Computed values

## ReAg2Cl6 (#148)
optB86b-vdW results
remark: not the ground state
highest spin magnetic moment among all atomic sites: 2.294 μB

## LaYAu2Bi4 (#99), +2% uniaxial strain along [100], other dimensions held
PET-OMat-S (machine-learned potential) results
elastic strain energy: 2.734 meV/atom
applied uniaxial stress (σ > 0 for tension): 1.561 GPa

## Pb2AlNbO6 (#25)
LDA results
unit-cell parameter a: 3.902 Å
unit-cell edge length b: 7.737 Å
unit-cell parameter c: 3.935 Å
density ρ: 8.811 g/cm³
mean nearest-neighbour distance: 2.030 Å
shortest Al–neighbor distance in the first coordination shell: 1.903 Å

## iron thiogallate (FeGa2S4) (#111)
PET-OMat-S (machine-learned potential) results
remark: not the ground state
second-order elastic constant C44: 33.59 GPa